Calculated properties

At the r²SCAN level, an added boron atom in amorphous TiN (lowest-energy site, averaged over cells) (remark: a most stable site has a host atom moved to another place, and a lower one may have been missed; a learned potential made the glass) shows a distance from B to the nearest host atom of 1.48 Å and a N$_c$ of B of 8.
According to r²SCAN, an added boron atom in amorphous Al$_{60}$Ti$_{40}$ (lowest-energy site, averaged over cells) (remark: a most stable site has a host atom moved to another place, and a lower one may have been missed; a learned potential made the glass) has a distance from B to the nearest host atom of 2.19 Å and a N$_c$ of B of 7.7.